- AgZn4Ga in C2/c: r2SCAN meta-GGA plasma frequency 6.83 eV, rms Fermi velocity 10.7 ×10⁵ m/s, resistivity times mean free path 12.2 ×10⁻¹⁶ Ω m², lowest plasma frequency 6.23 eV, highest plasma frequency 7.77 eV, resistivity times mean free path along best axis 9.75 ×10⁻¹⁶ Ω m²
- UNbB4 in P6/mmm: r2SCAN meta-GGA plasma frequency 3.56 eV, rms Fermi velocity 3.68 ×10⁵ m/s, resistivity times mean free path 16.6 ×10⁻¹⁶ Ω m², lowest plasma frequency 2.52 eV, highest plasma frequency 3.98 eV, resistivity times mean free path along best axis 13.2 ×10⁻¹⁶ Ω m²
- Sr2MnCrO6 in Fm-3m: r2SCAN+U plasma frequency 1.18 eV, rms Fermi velocity 1.73 ×10⁵ m/s, resistivity times mean free path 65.7 ×10⁻¹⁶ Ω m², spin polarisation of current -100 %
- Sc4P2Se in R-3m: r2SCAN meta-GGA plasma frequency 2.53 eV, rms Fermi velocity 3.36 ×10⁵ m/s, resistivity times mean free path 27.2 ×10⁻¹⁶ Ω m², lowest plasma frequency 1.66 eV, highest plasma frequency 2.87 eV, resistivity times mean free path along best axis 21.2 ×10⁻¹⁶ Ω m²
- SrPd4As2 in Cmmm: r2SCAN meta-GGA plasma frequency 4.15 eV, rms Fermi velocity 5.54 ×10⁵ m/s, resistivity times mean free path 16.6 ×10⁻¹⁶ Ω m², lowest plasma frequency 4.05 eV, highest plasma frequency 4.33 eV, resistivity times mean free path along best axis 15.2 ×10⁻¹⁶ Ω m²
- Ca2MgZn16 in R3m: r2SCAN meta-GGA plasma frequency 4.86 eV, rms Fermi velocity 6.89 ×10⁵ m/s, resistivity times mean free path 15.3 ×10⁻¹⁶ Ω m², lowest plasma frequency 4.70 eV, highest plasma frequency 4.94 eV, resistivity times mean free path along best axis 15.1 ×10⁻¹⁶ Ω m²
- Sr2AuSi3 in Fmmm: r2SCAN meta-GGA plasma frequency 1.72 eV, rms Fermi velocity 4.94 ×10⁵ m/s, resistivity times mean free path 82.4 ×10⁻¹⁶ Ω m², lowest plasma frequency 1.33 eV, highest plasma frequency 2.04 eV, resistivity times mean free path along best axis 60.7 ×10⁻¹⁶ Ω m²
- Y2Pd in I4/mmm: r2SCAN meta-GGA plasma frequency 4.22 eV, rms Fermi velocity 5.17 ×10⁵ m/s, resistivity times mean free path 14.8 ×10⁻¹⁶ Ω m², lowest plasma frequency 4.04 eV, highest plasma frequency 4.31 eV, resistivity times mean free path along best axis 13.9 ×10⁻¹⁶ Ω m²